{"compound": "MgScInAl", "space_group": "Pmmm", "method": "HSE06", "calculated bandgap energy [eV]": 0.00}
{"compound": "LaTiAs", "space_group": "P4/nmm", "method": "HSEsol", "calculated bandgap energy [eV]": 0.00}
{"compound": "ZrZnAlIn", "space_group": "Pmmm", "method": "r2SCAN+SOC", "calculated bandgap energy [eV]": 0.00}
{"compound": "Ta2Zr3", "space_group": "Fmmm", "system": "on the lattice of Ta2Nb3", "method": "HSE06", "calculated bandgap energy [eV]": 0.00}
{"compound": "TiO2", "space_group": "Pna21", "system": "on the lattice of GeO2", "method": "HSE06", "calculated bandgap energy [eV]": 5.65, "observed": "unstrained TiO2 (anatase, I41/amd): band gap = 3.2 eV"}
{"compound": "Y6InSnC2", "space_group": "Fm-3m", "method": "WC", "calculated bandgap energy [eV]": 0.00}
{"compound": "CdHg3Se4", "space_group": "R3m", "system": "at 0.5 GPa", "method": "LDA", "calculated bandgap energy [eV]": 0.00}
{"compound": "ScGe2GaSeS4", "space_group": "Cm", "system": "on the lattice of ScGe2SbSeS4", "method": "evGW0@r2SCAN", "calculated bandgap energy [eV]": 0.86}
{"compound": "SrZn2F6", "space_group": "P-31m", "method": "PBEsol", "calculated bandgap energy [eV]": 4.60}
{"compound": "LiMgRhH6", "space_group": "F-43m", "method": "PBEsol+DMFT", "calculated bandgap energy [eV]": 2.52}
{"compound": "RhCuAl", "space_group": "P-3m1", "method": "HSE06", "calculated bandgap energy [eV]": 0.00}
{"compound": "Ga2Al3P5", "space_group": "C2", "system": "on the lattice of Ga2Al3As5", "method": "DD-RSH-CAM", "calculated bandgap energy [eV]": 2.47}